Simulation summary

TaNbO5 (Pmn2_1), biaxial ε∥ = +0.8%, (001) plane; DFT-PBE; longest Ta–X distance (X = first-shell neighbor) 2.174 angstrom; ε⊥ (normal to the (001) plane) -0.673 %